{"compound": "ordered In0.6Al0.4P0.2Sb0.8", "space_group": "R3m", "system": "(11-20) surface plane, 6.6 Å thick film", "method": "PET-MAD-S 1.6 (machine-learned potential)", "surface energy [J/m2]": 0.56}
{"compound": "ordered Mg0.5Zn0.5InSiN3", "space_group": "P1", "method": "PBEsol+D3", "remark": "doubtful: it includes the strain energy of another functional's geometry", "energy of formation [eV/atom]": -0.76}
{"compound": "ordered YCu2Ga0.5Al1.5", "space_group": "C222", "method": "HSE", "density of states within about 0.4 eV of the Fermi level [states/eV per atom]": 0.405}
{"compound": "Ba2AuN", "space_group": "R-3m", "method": "HSE12s+SOC", "theoretical smallest direct gap [eV]": 1.149, "hole mass (harmonic mean over directions) [m_e]": 0.464}
{"compound": "Y3PdZn3Si2", "space_group": "P-62m", "system": "(10-10) surface plane, 17.6 Å thick film", "method": "HSE", "work function [eV]": 2.99}
{"compound": "tetragonal Be12Ti", "system": "hafnium substituting for titanium (Hf_Ti), on 1 of 4 sublattice sites", "method": "SCAN", "remark": "doubtful: it includes the strain energy of another functional's geometry", "substitution energy [eV]": -0.04}
{"compound": "BiIn2SbTe6", "space_group": "Pm", "method": "rev-vdW-DF2", "energy of formation [eV/atom]": -0.21}
{"compound": "Mg2Sb3As", "space_group": "Cm", "method": "PET-OMAD-S (machine-learned potential)", "volume [Å³/atom]": 26.2}
{"compound": "rhombohedral CdSnO3", "system": "erbium-on-tin substitution, substituted fraction x = 1/8", "method": "GGA-PBEsol", "lattice constant a [Å]": 5.505, "lattice constant c [Å]": 14.94, "mean distance from the doped site to its 6 nearest neighbours [Å]": 2.174, "change in volume per atom [%]": 0.718}
{"compound": "PtNi2Cu4", "space_group": "R3m", "system": "iron substituting for nickel (Fe_Ni) (site 1 of 2), doped with 25% iron", "method": "GGA-PBEsol", "lattice constant a [Å]": 2.581, "lattice constant c [Å]": 43.16, "mean distance from the doped site to its 12 nearest neighbours [Å]": 2.555, "change in volume per atom [%]": 0.678}
{"compound": "CaN6", "space_group": "Fddd", "method": "HSE", "theoretical widest gap near the Fermi level [eV]": 4.780, "theoretical gap between filled and empty levels [eV]": 4.780}
{"compound": "Ca4Pt2Pd", "space_group": "R-3m", "method": "r²SCAN", "lattice constant a [Å]": 4.913, "lattice constant c [Å]": 23.97, "density [g/cm³]": 6.529, "mean distance to the nearest neighbour [Å]": 2.999, "mean distance from Ca to its 5 nearest neighbours [Å]": 3.007}
{"compound": "rutile RuO2", "system": "phosphorus substituting for ruthenium (P_Ru), doped with 6.25% phosphorus", "method": "HSE", "density of states within about 0.4 eV of the Fermi level [states/eV per atom]": 0.220}
{"compound": "ordered Hf2Mo0.25W0.75Pb", "space_group": "I4/mmm", "method": "r²SCAN", "density [g/cm³]": 14.79, "mean distance to the nearest neighbour [Å]": 2.942, "lattice constant a [Å]": 7.034, "lattice constant c [Å]": 13.18, "mean distance from Mo to its 8 nearest neighbours [Å]": 2.903, "mean distance from W to its 8 nearest neighbours [Å]": 2.900}
{"compound": "Zr2Si", "space_group": "P-62m", "method": "PET-MAD-S 1.6 (machine-learned potential)", "bulk modulus [GPa]": 112}
{"compound": "ordered Hf0.5Zr0.5STe", "system": "neutral vacancy on the sulfur sublattice (V_S) in a sheet, 36-atom simulation cell, with respect to the elemental phases", "method": "GGA-PBEsol", "defect formation energy [eV]": 2.99}
{"compound": "LiBaBi", "space_group": "P4/nmm", "system": "neutral vacancy on the barium sublattice (V_Ba), calculated in a cell of 24 atoms", "method": "r²SCAN", "mean outward shift of the defect site's first shell of neighbours [Å]": -0.087, "largest shift of a host atom [Å]": 0.354}
{"compound": "ordered Ti5Ge1.5Si1.5", "space_group": "Amm2", "system": "neutral vacancy on the titanium sublattice (V_Ti) (next to 2 Ge, 3 Si and 10 Ti), calculated in a cell of 32 atoms", "method": "r²SCAN", "density of states within about 0.4 eV of the Fermi level [states/eV per atom]": 0.656}
{"compound": "LiZnCl3", "space_group": "Cmc21", "system": "gallium substituting for zinc (Ga_Zn), on 1 of 6 sublattice sites", "method": "rVV10", "substitution energy [eV]": 1.46}
{"compound": "Hf2TiMoN2", "space_group": "Amm2", "system": "P substituting for N (next to 4 Hf, 1 Mo and 1 Ti), 1 in 8", "method": "r²SCAN", "substitution energy [eV]": 3.01}
{"compound": "Cu5Pt3Ni6", "space_group": "Cm", "method": "PET-OMat-S (machine-learned potential)", "energy of formation [eV/atom]": -0.02}
{"compound": "HfZr2NbN4", "space_group": "R-3m", "system": "(11-20) surface, 8.0 Å film", "method": "r²SCAN", "surface energy [J/m2]": 2.74}
{"compound": "Sc4InBiN2", "space_group": "P-6m2", "system": "(11-20) surface plane, 8.2 Å thick film", "method": "r²SCAN", "work function [eV]": 3.44}
{"compound": "Mg5ZnO6", "space_group": "Pmmm", "method": "DD-RSH-CAM", "theoretical widest gap near the Fermi level [eV]": 7.199, "theoretical gap between filled and empty levels [eV]": 7.199}